Calculated properties

| formula | space group | system | measured | theory | remark | result |
|---|---|---|---|---|---|---|
| tetragonal ZrTa2Si2 (101) | No. 127 | film 9.3 angstroms in thickness | - | DFT (PBEsol) | - | surface energy σ 2.79 J/m² |
| triclinic Ca4Mg6Zn3In | No. 1 | - | - | DFT (r2SCAN) | - | atomic volume 25.0 Å³/atom |
| tetragonal YAgCu (110) | No. 107 | film 10.0 angstroms in thickness | - | DFT (PBEsol) | - | surface energy σ 1.08 J/m² |
| hexagonal TaCrGe (10-10) | No. 189 | film 5.8 angstroms in thickness | - | MACE-MPA-0 (machine-learned potential) | - | surface energy σ 2.14 J/m² |
| orthorhombic Ga2Al2P3Sb | No. 38 | - | - | DFT (r2SCAN) | - | calculated largest energy gap near the Fermi level 0.523 eV; calculated E_gap (HOMO-LUMO) 0.523 eV |
| trigonal In2Al4N5As | No. 156 | neutral In monovacancy (V(In)) (site 1 of 2), 48-atom supercell | - | DFT (r2SCAN) | - | mean radial displacement of the defect's first coordination shell (positive outward) 0.032 Å; largest displacement of a host atom 0.181 Å |
| tetragonal HfTa2Si2 | No. 127 | - | - | hybrid DFT (HSE06) | - | atomic volume 16.2 Å³/atom |
| Rh3Pt | P63/mmc | (0001) surface, 6.6 Å film | - | DFT (PBEsol) | - | work function 5.49 eV |
| hexagonal vanadium disilicide | - | - | band gap 0 eV (a metal, no gap) | hybrid DFT (HSE06) | - | calculated E_gap 0.00 eV |
| MgC2 | P42/mnm | Hf substituting for Mg, 1 in 16 | - | TPSSh | - | calculated largest energy gap near the Fermi level 2.365 eV; calculated E_gap (HOMO-LUMO) 0.666 eV |
| monoclinic Ag2SeO3 (silver selenite) | No. 14 | Se-site Sb (Sb(Se)), 1/8 substitution | - | DFT (PBEsol) | doubtful: it relaxed to a cell whose proportions differ from the given one's by over 8% | net spin magnetic moment per cell 1 μ_B; largest local magnetic moment (spin contribution) 0.289 μ_B |
| tetragonal Pt2CuGa (100) | No. 139 | film 7.9 angstroms in thickness | - | MS-PBEl | - | DOS within ~0.2 eV of EF 0.441 states/eV per atom |
| monoclinic AsNbO4 | No. 7 | O-site Cl (Cl(O)) (site 3 of 4), 1/16 substitution | - | optB88-vdW | doubtful | calculated largest energy gap near the Fermi level 1.928 eV |
| tetragonal Fe5GaGe2 | No. 139 | neutral antisite Ge on the Ga sublattice (Ge(Ga)), 32-atom supercell | - | mBEEF | - | DOS within ~0.4 eV of EF 0.765 states/eV per atom; spin polarisation near the Fermi level -47.30 %; net spin magnetic moment per cell 40.29 μ_B; largest local magnetic moment (spin contribution) 2.600 μ_B |
| cubic AgSbH6 | No. 225 | - | - | DFT (r2SCAN) | - | E_f 0.43 eV atom⁻¹ |
| La5P4S | C2/m | B substituting for P (site 1 of 2), 1 in 12 | - | DFT (PBEsol) | - | substitution energy E_sub 4.41 eV |
| monoclinic InAlS3 | No. 12 | - | - | HSE06+D3(BJ) | - | calculated largest energy gap near the Fermi level 2.468 eV; calculated E_gap (HOMO-LUMO) 2.468 eV |
| orthorhombic CaY2Se4 (110) | No. 74 | film 5.8 angstroms in thickness | - | hybrid DFT (HSE06) | - | mean nearest-neighbour distance 2.788 Å; z_max − z_min of the slab's atomic positions 4.200 Å; minimum interatomic distance 2.754 Å |
| rhombohedral Ba3CaNi | No. 166 | Ni-site Fe (Fe(Ni)), 1/7 substitution | - | HSE03 | - | DOS within ~0.4 eV of EF 0.737 states/eV per atom; spin polarisation near the Fermi level -0.50 %; net spin magnetic moment per cell 1.83 μ_B; largest local magnetic moment (spin contribution) 2.847 μ_B |
| orthorhombic RuRhPtAl3 | No. 38 | - | - | DFT (PBEsol) | - | calculated E_gap 0.00 eV |
| tetragonal CrIr5 (110) | No. 123 | film 3.8 angstroms in thickness | - | PET-OMat-S (machine-learned potential) | - | surface energy σ 2.83 J/m² |
| trigonal SrCuO6I | No. 149 | - | - | DFT (r2SCAN) | doubtful: two programs disagree under PBEsol | calculated largest energy gap near the Fermi level 1.299 eV; calculated E_gap (HOMO-LUMO) 1.172 eV |
| TiCoGe | Pnma | Al substituting for Ge, 1 in 8 | - | DFT (LDA) | - | DOS within ~0.4 eV of EF 0.759 states/eV per atom |
| cubic NaH (sodium hydride) | No. 225 | - | - | r2SCAN+D3(BJ) | - | G_Hill 23.47 GPa; modulus of elasticity (Hill average) 54.21 GPa; C11 55.36 GPa; C12 11.60 GPa; C44 24.59 GPa; Hill-averaged Poisson ratio 0.155 |